Computed values

- triclinic BaV3(BO3)4 in P1, No. 1: r2SCAN+U magnetization M 0.2 μ_B/atom
- C18H12O14Yb2 in P-1: r2SCAN+rVV10 magnetization M 0.0 μ_B/atom
- monoclinic KV(SO4)2 in C2/m, No. 12: r2SCAN+U magnetization M 0.0 μ_B/atom
- monoclinic EuFe2(SeO3)4 in P2/m, No. 10: r2SCAN+U magnetization M 0.0 μ_B/atom
- rhombohedral K3Ce3UTe8 in R-3m, No. 166: r2SCAN+rVV10 magnetization M 0.0 μ_B/atom
- tetragonal LaMn2Al2C in P4/mmm, No. 123: DFT-r2SCAN magnetization M 0.0 μ_B/atom
- TiCl3 in P-1: r2SCAN+U+rVV10 magnetization M 0.0 μ_B/atom
- K2TaCl4F2 in C2/m: r2SCAN+rVV10 magnetization M 0.0 μ_B/atom
- rhombohedral MnCo2Zn2 in R-3m, No. 166: DFT-r2SCAN magnetization M 1.2 μ_B/atom
- MgMn2F6 in P42/mnm: r2SCAN+U magnetization M 0.0 μ_B/atom
- orthorhombic Cs2TiI4 in Fmmm, No. 69: r2SCAN+U+rVV10 magnetization M 0.0 μ_B/atom
- rhombohedral Rb2KVI6 in R-3, No. 148: r2SCAN+U+rVV10 magnetization M 0.2 μ_B/atom
- tetragonal Ti4IrBi2 in I4/mcm, No. 140: DFT-r2SCAN magnetization M 0.0 μ_B/atom
- orthorhombic Y2CoP in Amm2, No. 38: DFT-r2SCAN magnetization M 0.0 μ_B/atom
- VSbS2 in C2/c: DFT-r2SCAN magnetization M 0.0 μ_B/atom
- rhombohedral Li4CeP2 in R-3m, No. 166: DFT-r2SCAN magnetization M 0.2 μ_B/atom
- Ba3SrMg3 in Cmmm: DFT-r2SCAN magnetization M 0.0 μ_B/atom
- rhombohedral Sc2HfFe9 in R-3m, No. 166: DFT-r2SCAN magnetization M 1.5 μ_B/atom
- Heusler Ru2MnGa in Fm-3m, No. 225: DFT-r2SCAN magnetization M 0.0 μ_B/atom
- cubic Fr2NaUCl6 in Fm-3m, No. 225: r2SCAN+U magnetization M 0.3 μ_B/atom
- monoclinic NaRuH2Cl8 in C2/m, No. 12: r2SCAN+rVV10 magnetization M 0.0 μ_B/atom
- orthorhombic V3RuRh2 in Cmmm, No. 65: DFT-r2SCAN magnetization M 0.0 μ_B/atom
- Ba2Cr2Ti4O13 in C2/m: r2SCAN+U magnetization M 0.0 μ_B/atom
- MgFePt6 in P4/mmm: DFT-r2SCAN magnetization M 0.6 μ_B/atom